First-principles data

Calculations on ordered Mg0.75Hg0.25Te (#215) (under 2 GPa pressure) with B1WC yield a theoretical minimum direct band gap of 2.133 eV.